- Hf₂Zr₂RuRh₃ (P1): GGA-PBEsol formation energy -0.76 eV per atom
- ScCrW4 (Cm), at 1.5 GPa: r²SCAN longest distance from Sc to its first shell of neighbours 3.235 Å, change in volume -0.634 %
- NaLiRu₂Se₆ (C2): MACE-MPA-0 (machine-learned potential) lowest optical phonon at the zone centre (negative if imaginary) 49.26 cm⁻¹
- Ga₃Se₂S (P3m1), at 3 GPa: rev-vdW-DF2 bulk modulus 52 GPa
- Li₂I₃BrF₂ (I4mm): r2SCAN+D3(BJ) (remark: doubtful: it includes the strain energy of another functional's geometry) formation energy -1.20 eV per atom
- Cd6BeS3Te4 (R3m): r²SCAN formation energy -0.59 eV per atom
- MnSnS3 (P21/m), spins alternating (010) planes: HSE computed smallest direct gap 0.359 eV, largest spin moment on one atom 4.280 μB
- TiSnTaS6 (R3), -0.8% biaxial strain in the (0001) plane: rVV10 density of states within about 0.2 eV of the Fermi level 0.222 states/eV per atom, energy relative to the unstrained cell 1.290 meV/atom, mean in-plane stress, positive in tension -1.183 GPa
- MgTaAu6 (P4/mmm): HISS elastic constant C33 169.7 GPa, elastic constant C44 52.14 GPa, Poisson's ratio (Hill average) 0.386
- NbC (P6̄m2): OFR2 density of states within about 0.2 eV of the Fermi level 0.829 states/eV per atom, mean Fermi velocity 3.614 10⁵ m/s
- Sc₃AlN₄ (P2/m), +1.5% biaxial strain in the (100) plane, other dimensions held: r²SCAN energy relative to the unstrained cell 7.412 meV/atom, mean in-plane stress, positive in tension 7.569 GPa
- Ga4Al4P5As3 (Pmm2): r²SCAN lattice constant a 3.920 Å, lattice constant b 7.840 Å, lattice constant c 11.06 Å, density 3.743 g/cm³, mean distance to the nearest neighbour 2.385 Å, shortest distance from As to its first shell of neighbours 2.432 Å
- Ca₄SbS₂Cl (I4/mmm): PET-OMAD-S (machine-learned potential) formation energy -1.82 eV per atom
- UPdGa (P-62m): GGA-PBEsol density of states within about 0.2 eV of the Fermi level 1.822 states/eV per atom, spin polarisation near the Fermi level 69.32 %, largest spin moment on one atom 1.822 μB
- MnNi₆Cd (P6̄m2): PET-OMat-S (machine-learned potential) lowest optical phonon at the zone centre (negative if imaginary) 94.77 cm⁻¹
- C₆H₂F₄ (P2₁/c), at 2 GPa: r2SCAN+rVV10 computed smallest direct gap 4.394 eV